First-principles data

Ag2CuAl4 (Imm2), neutral Al vacancy (next to 2 Ag and 10 Al), 35-atom cell
functional: r2SCAN+D4
mean density of states in a window of roughly ±0.4 eV centred on E$_{F}$: 0.317 states/eV per atom

CaCoF4 (I41/a), (001) surface, 10.9 Å film
functional: LDA
E$_{vac}$ − E$_{CBM}$: 4.99 eV

Ga2AlNAs2 (Cm), (010) surface, 3.7 Å film
functional: HSE06
ionization potential: 6.08 eV

triclinic Y$_{8}$Si$_{3}$Ge$_{5}$O$_{28}$ (P1)
functional: HSE06
K$_{0}$: 149 GPa

monoclinic CuInSTe (010) surface (Cc), 4.1 Å thick
functional: HSE06
surface energy σ: 0.28 J m⁻²

trigonal intermetallic Hf$_{3}$Zr$_{3}$VBi$_{2}$ (P31m), neutral zirconium on the bismuth site (Zr$_{\mathrm{Bi}}$), 27 atoms/cell
functional: r²SCAN
avg. 1NN radial relaxation around the defect (+ outward, − inward): -0.041 angstrom
maximum displacement of a host atom from its unrelaxed position: 0.198 angstrom

tetragonal intermetallic V$_{2}$NiCu (P4/mmm)
functional: r²SCAN
unit-cell parameter a: 2.503 angstrom
c-axis lattice parameter: 7.614 angstrom

rhombohedral Na$_{2}$TiTeO$_{6}$ (11$\bar{2}$0) surface (R$\bar{3}$), 10.8 Å thick
functional: LDA
ionization potential: 6.92 eV